Computed values

According to SevenNet-l3i5 (machine-learned potential), Co4Pd [Cmcm, no. 63] (uniaxial strain ∥ [100]: +3%) has an average volume per atom of 12.1 Å3/atom. At the PBE level, NiPd [Pm-3m, no. 221] shows a density ρ of 10.31 g/cm^3, a mean nearest-neighbour distance of 2.585 Å, a unit cell dimension a of 2.985 Å and a shortest distance between palladium and a neighbouring atom of 2.585 Å. At the PBEsol level, C3NTi4 [R-3m, no. 166] (biaxial ε_∥ = -2.4%, (0001) plane) shows an average volume per atom of 9.4 Å3/atom. According to rVV10, Ge2InSbTe5 [P3m1] (-1.5% uniaxial strain along [1-100]) has a strain averaged over the two transverse directions of 0.552 %.